First-principles data

- Fr$_2$KMoCl$_6$ (space group Fm$\bar{3}$m): r²SCAN+U+rVV10 Mo-site μ$_{spin}$ magnitude (incl. SOC) 2.14 μB
- LaVN$_3$ (space group P1): r²SCAN shifted to the HSE06 gap calculated absorption onset energy minus bandgap 0.41 eV, optical absorption edge at 10 μm⁻¹ (direct transitions only) 2.31 eV, direct absorption coefficient at 589 nm 3.2 per μm, theoretical maximum power conversion efficiency of a 0.5 μm thick solar cell from direct absorption 16.7 %
- Y$_2$As (space group Cmcm): r²SCAN+rVV10 plasma energy ħω_p 3.03 eV, Fermi velocity v$_F$ (rms) 3.74 ×10⁵ m/s, interconnect figure of merit ρλ 21.5 ×10⁻¹⁶ Ω m², lowest free-carrier plasma energy 2.24 eV, maximum plasma frequency 3.81 eV, ρ × λ (best axis) 15.1 ×10⁻¹⁶ Ω m²
- LaY3Au4 (space group R-3m): r²SCAN V$_{zz}$(La) -1.76 ×10²¹ V/m², electric field gradient asymmetry η at the lanthanum nucleus 0.00, magnitude of the La quadrupole coupling constant 8.74 MHz, highest-frequency La NQR line 1.87 MHz
- Hf$_2$ZrFe$_4$Si$_4$ (space group Immm): r²SCAN formation energy per atom -0.60 eV atom⁻¹
- Nb6FeP2 (space group P-62m): r²SCAN minimum Nb–Fe interatomic distance 2.45 angstrom, minimum Nb–P interatomic distance 2.63 angstrom
- Cs2SrPuCl6 (space group Pmmn): r²SCAN+U hull distance 17 meV atom⁻¹, mass per unit volume 3.69 g/cc
- Ag$_2$MnPuO$_6$ (space group P$\bar{1}$): r²SCAN+U magnetic moment per atom 0.50 μB per atom
- K$_2$ReI$_2$Br$_4$ (space group C2/m): r²SCAN+rVV10 conduction-band density-of-states effective mass 4.0 m0, conduction-band effective DOS at 300 K 2e+20 per cm³, energy separation to the next conduction band of the same spin 0.01 eV, m$_h$* 2.3 m0, DOS effective mass m*$_{DOS}$ (holes) 3.4 m0, effective density of states in the valence band at 300 K 1.6e+20 per cm³
- Cs4NpO5 (space group I4): r²SCAN+U cell volume per atom 24.1 Å³ per atom
- ordered HfNiSn$_{0.5}$Ge$_{0.5}$ (space group Pm), Sn-119 Mossbauer data: r²SCAN mean isomer shift δ with respect to CaSnO$_3$ or SnO$_2$ 1.46 mm/s
- Zr4CSe5 (space group C2/m): r²SCAN plasma energy ħω_p 2.68 eV, Fermi velocity v$_F$ (rms) 4.13 ×10⁵ m/s, interconnect figure of merit ρλ 30.5 ×10⁻¹⁶ Ω m², lowest free-carrier plasma energy 1.55 eV, maximum plasma frequency 3.87 eV, ρ × λ (best axis) 16.2 ×10⁻¹⁶ Ω m²
- Y$_8$Rh$_3$Pt$_2$ (space group Cmmm): r²SCAN plasma energy ħω_p 3.33 eV, Fermi velocity v$_F$ (rms) 3.43 ×10⁵ m/s, interconnect figure of merit ρλ 17.0 ×10⁻¹⁶ Ω m², lowest free-carrier plasma energy 2.90 eV, maximum plasma frequency 3.62 eV, ρ × λ (best axis) 14.5 ×10⁻¹⁶ Ω m²
- La$_2$GaSe (space group Cmcm): r²SCAN+rVV10 bulk modulus 64 GPa
- Ti6CoPd5 (space group C2/m): r²SCAN calculated energy band gap 0.00 eV
- La$_8$Ir$_4$Au (space group R$\bar{3}$m): r²SCAN calculated band gap with SOC 0.00 eV
- BiInF$_6$ (space group R$\bar{3}$): r²SCAN shifted to the HSE06 gap optical absorption edge at 1 μm⁻¹ (direct transitions only) 6.14 eV, calculated absorption onset energy minus bandgap 0.40 eV, optical absorption edge at 10 μm⁻¹ (direct transitions only) 6.30 eV, direct absorption coefficient at 589 nm 0.00 per μm, theoretical maximum power conversion efficiency of a 0.5 μm thick solar cell from direct absorption 0.0 %
- Hf$_3$Pd$_4$In$_2$ (space group P$\bar{3}$m1): r²SCAN hyperbolic bandwidth 0.00 eV, mean imaginary part of the interband dielectric function from 800 to 2500 nm 47
- Ba$_3$Ta$_6$Si$_4$O$_{26}$ (space group P$\bar{6}$2m): r²SCAN with spin–orbit coupling spin splitting ΔE$_{VB}$ 0.00 meV, conduction band spin-splitting energy 0.00 meV
- Ti5Sn2P2 (space group Cmce), 119Sn Mössbauer spectrum: r²SCAN isomeric shift of Sn referred to CaSnO$_3$ or SnO$_2$ 1.92 mm/s, quadrupole splitting ΔE$_Q$ of Sn -1.72 mm/s, V$_{zz}$(Sn) 18.4 ×10²¹ V/m², electric field gradient asymmetry η at the tin nucleus 0.90
- Mo4ZnGaC2 (space group P-6m2): r²SCAN Fermi-level DOS projected onto Mo 4d orbitals (per eV per Mo atom) 0.79, Fermi-level DOS projected onto Zn 3d orbitals (per eV per Zn atom) 0.013, Fermi-level DOS projected onto Ga 4s orbitals (per eV per Ga atom) 0.065, Fermi-level DOS projected onto Ga 4p orbitals (per eV per Ga atom) 0.12, Fermi-level DOS projected onto C 2p orbitals (per eV per C atom) 0.068
- LaYH$_2$I$_4$ (space group P$\bar{6}$m2): r²SCAN+rVV10 mean net atomic charge of La from Bader analysis 1.79 e, mean net atomic charge of Y from Bader analysis 1.95 e, mean net atomic charge of H from Bader analysis -0.63 e, mean net atomic charge of I from Bader analysis -0.62 e
- Ag$_2$ZnF$_8$ (space group P4/mcc): r²SCAN formation energy per atom -1.54 eV atom⁻¹
- K$_2$Cr(CO$_3$)(PO$_4$) (space group P2$_1$/m): r²SCAN+U K 3p orbital occupancy per atom 6.0, occupied K 3p band center relative to the valence band maximum -11.71 eV, Cr 3d orbital occupancy per atom 4.1, occupied Cr 3d band center relative to the valence band maximum -1.92 eV, C 2p orbital occupancy per atom 1.4, occupied C 2p band center relative to the valence band maximum -6.01 eV